wurtzite GaN, gallium vacancy defect next to boron on the gallium site, charge -2, spin 1/2, about C1 symmetry, nucleus: Ga with 4 N at 1.94 to 2.00 Å, 3.25 Å from the atom with the most spin
functional: r2SCAN on HSE06 geometries
⁶⁹Ga nuclear quadrupole coupling eQV_zz/h: -6.73 MHz
atomic spin population (Voronoi partitioning): -0.002 electrons